HSE06 run on MnCdSSe [Pmm2, orthorhombic], spins antiparallel between neighbouring (010) planes (remark: doubtful: it includes the strain energy of another functional's geometry) finished: total energy relative to the ferromagnetically initialized calculation = 11.80 meV per Mn atom